DFT results

Crystal & Symmetry & Method & Result \\
\hline
tetragonal Y2Pd3CuAl4 & #115 & DFT (r2SCAN) & L* (CIELAB colour) 85; CIELAB a* -1; CIELAB yellow-blue coordinate b* 22; C*_ab 22 \\
cubic VRhGa2 & #225 & DFT (r2SCAN) & Re ε_r at 633 nm wavelength 6.8; imaginary relative permittivity (2nk) at 633 nm 14 \\
orthorhombic ordered Sr1.5Ca1.5Ga2 & #38 & DFT (r2SCAN) & modulus of elasticity in shear 10.2 GPa; elastic modulus 27.5 GPa; Poisson's ratio σ 0.35; volumetric mass density 3.47 g/cm^3; bulk modulus (K) 30.0 GPa; universal anisotropic index 7.6 \\
tetragonal ordered Sr0.8Ca0.2F2 & #87 & r²SCAN + spin-orbit coupling & spin splitting of the valence band 0.00 meV; k-linear spin-splitting coefficient of the valence band 0.00 eV Å; conduction band spin-splitting energy 0.00 meV; conduction-band spin-splitting constant α 0.00 eV Å \\
CaPd2Zn & R-3m & DFT (r2SCAN) & ω_p 5.85 eV; rms electron group velocity at E_F 8.37 ×10⁵ m/s; resistivity–mean free path product (ρλ) 12.8 ×10⁻¹⁶ Ω m²; plasma frequency along the direction where it is lowest 4.46 eV; maximum plasma energy ħω_p 6.43 eV; resistivity–mean free path product along the best axis 10.6 ×10⁻¹⁶ Ω m² \\
tetragonal Y2MgRh4Ge3 & #115 & DFT (r2SCAN) & reflectance dip wavelength 600 nm; reflectance at the dip 48 % \\
monoclinic Y4SiPS2 & #10 & DFT (r2SCAN) & modulus of elasticity in shear 58.2 GPa; elastic modulus 142 GPa; Poisson's ratio σ 0.22; volumetric mass density 4.36 g/cm^3; bulk modulus (K) 84.2 GPa; universal anisotropic index 0.43 \\
monoclinic LiN3O4·2H2O & #15 & r²SCAN+rVV10 & N 2p orbital occupancy per atom 2.2; occupied N 2p band center relative to the valence band maximum -4.84 eV; H 1s orbital occupancy per atom 0.4; occupied H 1s band center relative to the valence band maximum -5.79 eV; O 2p orbital occupancy per atom 4.6; occupied O 2p band center relative to the valence band maximum -2.59 eV \\